First-principles data

Within MACE-MPA-0 (machine-learned potential), SnS2O6 in Pa-3 is found to have a lowest Γ-point phonon frequency excluding acoustic modes (imaginary reported as negative) of 50.37 cm-1.